Calculated properties

fluorinated β-Ga2O3(010), with 11.6 F per nm², reaction Ga(dmae)2* + F* + Hdmae(g) → Ga(dmae)3* + HF(g) (dmae = 2-dimethylaminoethoxide) at a top Ga atom (originally bonded to 3 F and 2 O), 1.37 nm² cell
functional: ωB97M-V//r2SCAN+rVV10
remark: not checked against measurements; a state may be metastable; crowded by its periodic images; the surface is metastable, as it has a lower form
reaction energy of ligand uptake: -0.47 eV

O vacancy in the interfacial region between HfO2 and the Ga-terminated GaAs(001) substrate, 3.5 Å into the amorphous HfO2 from interface 2, the lower cation-terminated (001) face of GaAs against HfO2, at a site bonded to 2 Hf, Fermi level at the VBM of GaAs, against O2 molecules
functional: r²SCAN
remark: one site in one model; includes a wider rearrangement of the stack; the defect moves or rebonds away from this site; a lower structure may be missing; not checked against measurements
formation energy for a defect charge of +2: 2.43 eV